Simulation summary

RhCuAl2 [P4/mmm] | PET-OMAD-S (machine-learned potential) | bulk modulus K: 153 GPa
NaCl-type rubidium bromide | DFT-PBEsol | bulk modulus K: 14 GPa; vs measured: bulk modulus 13.2 GPa (ultrasonic)
CuWMoAl [F-43m] | EAM (force field) | bulk modulus K: 137 GPa
ZrIrSi3 [I4mm] | DFT-PBE | bulk modulus K: 149 GPa
PtAg3 [Pmmm] | DFT-PBEsol | bulk modulus K: 153 GPa
NbMo [Pm-3m] | DFT-PBE | bulk modulus K: 216 GPa
NbWMo2 [Cmmm] | DFT-PBEsol | bulk modulus K: 265 GPa
3C-SiC [F-43m], at 8 GPa | DFT-PBEsol | bulk modulus K: 252 GPa; vs measured: SiC (3C, F-43m) at ambient pressure: bulk modulus 227 GPa (Raman)